First-principles data

ordered Rb$_{0.25}$K$_{0.75}$Cl (Im$\bar{3}$m) / a fit to the RPA's screening (on r2SCAN's bands) / screening wave vector: 1.32 Å⁻¹
KCdAs (P6$_3$/mmc) / a fit to the RPA's screening (on r2SCAN's bands) / screening wave vector: 1.11 Å⁻¹
Ga2SeS (P-3m1) / a fit to the RPA's screening (on r2SCAN's bands) / screening wave vector: 1.22 Å⁻¹
Rb$_3$LaI$_6$ (R3) / a fit to the RPA's screening (on r2SCAN's bands) / screening wave vector: 1.09 Å⁻¹
KPbF3 (R3c) / a fit to the RPA's screening (on r2SCAN's bands) / screening wave vector: 1.25 Å⁻¹
CuPt-ordered Ga$_{0.5}$Al$_{0.5}$As / a fit to the RPA's screening (on r2SCAN's bands) / screening wave vector: 1.19 Å⁻¹
InBr (Cmcm) / a fit to the RPA's screening (on r2SCAN's bands) / screening wave vector: 1.14 Å⁻¹
As$_2$P$_2$Te (P2$_1$2$_1$2$_1$) / a fit to the RPA's screening (on r2SCAN's bands) / screening wave vector: 1.15 Å⁻¹
alpha-AlF3 (R-3c) / a fit to the RPA's screening (on r2SCAN's bands) / screening wave vector: 1.52 Å⁻¹
alpha-eucryptite (LiAlSiO$_4$) / a fit to the RPA's screening (on r2SCAN's bands) / screening wave vector: 1.38 Å⁻¹
Hg4CdS5 (C2) / a fit to the RPA's screening (on r2SCAN's bands) / screening wave vector: 1.24 Å⁻¹
chalcopyrite-type zinc silicon phosphide / a fit to the RPA's screening (on r2SCAN's bands) / screening wave vector: 1.26 Å⁻¹
Cs$_2$K$_3$AgAs$_2$ (R3m) / a fit to the RPA's screening (on r2SCAN's bands) / screening wave vector: 1.11 Å⁻¹
Cs2PoBr6 (Fm-3m) / a fit to the RPA's screening (on r2SCAN's bands) / screening wave vector: 1.16 Å⁻¹
Ba$_2$BiH (P4/nmm) / a fit to the RPA's screening (on r2SCAN's bands) / screening wave vector: 1.13 Å⁻¹
half-Heusler HfIrSb / a fit to the RPA's screening (on r2SCAN's bands) / screening wave vector: 1.41 Å⁻¹
LiBaYSe$_3$ (P2$_1$/m) / a fit to the RPA's screening (on r2SCAN's bands) / screening wave vector: 1.20 Å⁻¹
Li4GeO4 (Cmcm) / a fit to the RPA's screening (on r2SCAN's bands) / screening wave vector: 1.37 Å⁻¹
Sc$_4$N$_2$S$_3$ (Pnnm) / a fit to the RPA's screening (on r2SCAN's bands) / screening wave vector: 1.34 Å⁻¹
orthorhombic lead chloride / a fit to the RPA's screening (on r2SCAN's bands) / screening wave vector: 1.25 Å⁻¹
BaSc$_2$ZrSe$_6$ (R$\bar{3}$) / a fit to the RPA's screening (on r2SCAN's bands) / screening wave vector: 1.17 Å⁻¹
Ca$_2$BeN$_2$ (I4/mmm) / a fit to the RPA's screening (on r2SCAN's bands) / screening wave vector: 1.33 Å⁻¹
Ba$_2$HgP$_2$ (Cmc2$_1$) / a fit to the RPA's screening (on r2SCAN's bands) / screening wave vector: 1.19 Å⁻¹
AlSiSe$_3$ (R$\bar{3}$) / a fit to the RPA's screening (on r2SCAN's bands) / screening wave vector: 1.23 Å⁻¹